Formula & Symmetry & Theory & Energy of cohesion [eV/atom] \\
\hline
Au2Y & I4/mmm & r2SCAN & 4.56 \\